Formula, Symmetry, System, Theory, Remark, γ_surf [J/m²]
PbMgI4, P2/m, (100) slab, r2SCAN+rVV10, -, 0.10
LiCu5Mg3Zn4Al4Se16, P1, (010) slab, r²SCAN, -, 0.47
Ca2Bi2O7, Pnma, (101) surface, r²SCAN, may be polar, 1.13
BaSrSn2Se3S, P21, (110) surface, r²SCAN, -, 0.31
Ba2InBi2F, P42/mcm, (111) surface, r2SCAN+rVV10, -, 0.61
Sr3ONF, Imm2, (011) slab, r²SCAN, may be polar, 0.78
Rb2PdGeO4, P4_2/n, (001) slab, r²SCAN, perhaps lowered by a distortion, 0.47
PbGe51, R3, (11-23) slab, r²SCAN, may be polar, 1.15
WFeSi, Pnma, (012) slab, r²SCAN, -, 2.28
Nb3W2Si3C, P6_3/mcm, (10-11) slab, r2SCAN+rVV10, -, 2.77
UCoGeH2, P6_3/mmc, (10-12) slab, GGA-PBEsol, -, 1.58
Cu2BeSiTe4, Pmn2_1, (110) slab, r2SCAN+rVV10, -, 0.39
Ni6As5Te3, P-3m1, "(0001) surface, no spin", r²SCAN, -, 0.08
Ca4P2O, I4/mmm, (101) slab, r2SCAN+rVV10, -, 0.94
LaMg2Ni9, R-3m, (10-17) surface, r²SCAN, -, 1.89
Nb2PdS4, R-3m, (0001) slab, r2SCAN+rVV10, -, 0.23
CdAl2SiP4, Pmn21, (230) surface, r2SCAN+rVV10, -, 0.95
Nb3Au2, I4/mmm, (110) slab, r2SCAN+rVV10, -, 2.12
Bi2MgS4, Fd-3m, (310) slab, r²SCAN, -, 0.39
NiCu4Ge, P-3m1, "(11-20) slab, no spin", r²SCAN, -, 1.43
Ge2Si5H2, Aem2, (102) slab, r2SCAN+D4, may be polar, 0.85
Bi8In3IrTa3SbO28, P1, (-111) slab, r²SCAN, may be polar, 0.94
TaAs2, C2/m, (10-1) slab, r²SCAN, -, 1.13
irarsite (IrAsS), P2_13, (100) slab, r2SCAN+rVV10, -, 1.77
Sr2ZnWO6, P2_1/c, (100) slab, r²SCAN, -, 1.02
Hf5Hg3N3, P6_3mc, (0001) slab, r²SCAN, -, 0.90
Ca7BeMn8Te8O48, P1, (101) surface, r2SCAN+U, may be polar, 1.12
TlInSe2, R-3m, (10-11) surface, r2SCAN+rVV10, -, 0.45
half-Heusler ScRhTe, -, (210) slab, r2SCAN+rVV10, -, 1.44
BeNiAl4O8, R-3m, (01-18) surface, r2SCAN+U, -, 1.58
LiGa2PN4, I-4, (110) slab, r²SCAN, -, 2.02
RhPbBi, Fmmm, (110) slab, r²SCAN, -, 0.35